Simulation summary

Calculations on the (110) face of B20 iron germanide with r2SCAN meta-GGA yield a γ$_{surf}$ of 1.12 J/m^2.